Computed values

[DFT-PBEsol] lithium nickel phosphate (#148): total magnetic moment per atom = 0.00 μB per atom
[SCAN] FeCo₃ (#221): total magnetic moment per atom = 2.04 μB per atom
[DFT-PBE] RhCo (#156), lattice parameters set to CoFe values: total magnetic moment per atom = 0.76 μB per atom
[DFT-PBEsol] Fe (Fm-3m) (remark: doubtful): total magnetic moment per atom = 0.42 μB per atom [observed: Fe (phase not stated): saturation moment per atom 2.22 μB (bulk crystalline)]
[BLYP] CuCoV₂Sc₂ (#123): total magnetic moment per atom = 0.11 μB per atom
[SCAN] MnSnNP (P3m1): total magnetic moment per atom = 0.69 μB per atom
[PBE0] FeCaOS (#36), under an applied pressure of 2 GPa: total magnetic moment per atom = 0.00 μB per atom
[PBE+D3(BJ)] ordered ReSe₁.₅Te₀.₅ (#156): total magnetic moment per atom = 0.07 μB per atom